Calculated properties

1. rhombohedral Y2Ga3Al3 [R-3m, no. 166]: MACE-MPA-0 (machine-learned potential) K_0 69 GPa
2. monoclinic Ru3Pd2Ni3Ge8 [Pm, no. 6], neutral Ge-on-Ni antisite (site 2 of 3), 32-atom supercell, elemental reference states: PBEsol defect formation energy 2.28 eV
3. Bi4MoWO12 [Cm]: HSE06 (remark: doubtful: it includes the strain energy of another functional's geometry) ΔE_mix vs. C2/m Bi2WO6 and C2/m Bi2MoO6 -0.244 meV per atom
4. orthorhombic Nb2MoWSe8 [Pmm2, no. 25]: r2SCAN+rVV10 cell volume per atom 21.4 A^3/atom